Computed values

DFT (r2SCAN) gives In2SrGe2O8 [P-3, #147] an incompressibility of 80 GPa.
AM05 gives La at the Sc position (14-fold site) in Sc3Se [Pnma, #62] (sublattice concentration 1/24) (remark: doubtful: it includes the strain energy of another functional's geometry) a substitution energy E_sub of 0.34 eV.
DFT (r2SCAN) gives Be15FeCu16 [Fm-3m] a lattice parameter along the a axis of 10.77 Å.
DFT (r2SCAN) predicts that GeSiC [I4_1md, #109] has a volume per atom of 14.1 Å3/atom.
DFT (r2SCAN) gives a (100)-oriented surface of MoTaO4 [Cmmm, #65] (13.9 Å thick layer) a mean density of states in a window of roughly ±0.2 eV centred on E_F of 0.462 states/eV per atom.
DFT-PBEsol gives InSc3N4 [Pm-3m, #221] a lattice parameter along the a axis of 4.524 Å.
optB86b-vdW predicts that a (110)-oriented surface of Zn2PdTa [P4/mmm, #123] (4.1 Å thick layer) (remark: doubtful: the k-mesh, or the interpolation on it, may be too coarse) has a vacuum work function of 4.47 eV.
TM predicts that a (111)-oriented surface of Cd3Zr [Pm-3m, #221] (7.5 Å thick layer) has a mean density of states in a window of roughly ±0.2 eV centred on E_F of 1.035 states/eV per atom.
DFT-PBEsol gives As at the Ge position (next to 3 Ge, 5 Mo and 2 Si) in Mo3Ge4Si2 [C2/m, #12] (sublattice concentration 1/12) a substitution energy E_sub of 0.24 eV.
r2SCANh predicts that S at the Br position (site 2 of 3) in FeCuBr3I [P1, #1] (sublattice concentration 1/12) has a calculated highest occupied to lowest unoccupied eigenvalue gap of 0.875 eV, a total spin moment per cell of 1 μB and a max. atomic spin moment m_s of 3.888 μB.
HISS gives Ru at the Cu position in Cu4IrNb [F-43m, #216] (sublattice concentration 1/16) a mean density of states in a window of roughly ±0.4 eV centred on E_F of 0.260 states/eV per atom.
PET-OMat-S (machine-learned potential) gives Cd3Hg2S5 [Imm2] a lowest Γ-point phonon frequency excluding acoustic modes (imaginary reported as negative) of 27.00 cm-1.
PBE0 gives SnCa6SiO2 [I4/mmm, #139] a calculated electronic band gap of 0.90 eV.
hybrid DFT (HSE06) predicts that Zr at the Ti position in PdTiSi [Pnma, #62] (sublattice concentration 1/8) has a calculated highest occupied to lowest unoccupied eigenvalue gap of 0.000 eV.
hybrid DFT (HSE06) predicts that SnZnPSb [I2_12_12_1, #24] has a calculated max. energy gap near E_F of 0.505 eV and a calculated highest occupied to lowest unoccupied eigenvalue gap of 0.505 eV.
WC gives a neutral Te-site vacancy (site 2 of 3) in Sc5Te8 [C2/m, #12] (calculated in a cell of 26 atoms) a mean density of states in a window of roughly ±0.4 eV centred on E_F of 0.092 states/eV per atom.
MS1 gives a (10-10)-oriented surface of InPd2Sr [P6_3/mmc, #194] (7.9 Å thick layer) a vacuum work function of 3.17 eV.
DFT (r2SCAN) gives Se at the P position (site 1 of 2) in Al4P2AsSb [I-4, #82] (sublattice concentration 1/8) (remark: doubtful) a total spin moment per cell of 0.102 μB and a max. atomic spin moment m_s of 0.001 μB.
DFT (r2SCAN) predicts that La at the Y position (15-fold site) in Sn3Y5 [P6_3/mcm, #193] (sublattice concentration 1/20) has a lattice parameter along the a axis of 8.984 Å, a length of lattice vector c of 6.616 Å, a mean dopant-site bond length (CN = 15) of 3.721 Å and a per-atom volume change ΔV/V_0 of 1.027 %.
DFT-PBEsol predicts that the (10-10) surface of CmCl3 [P63/m] (19.1 Å film) has an electron affinity (EA) of 4.97 eV.
DFT (r2SCAN) predicts that Zr2C (dizirconium carbide) [P-3m1, #164] has a volume per atom of 17.5 Å3/atom.
DFT (r2SCAN) gives Au at the Pd position (site 3 of 3) in GaPd4La2As3 [C222, #21] (sublattice concentration 1/12) a substitution energy E_sub of 0.75 eV.
DFT-PBEsol predicts that CuAlTe2 [P3m1] has an incompressibility of 55 GPa.
DFT (r2SCAN) predicts that a (100)-oriented surface of Sc2Si3 [Fdd2, #43] (4.5 Å thick layer) has a surface formation energy of 1.17 J m-2.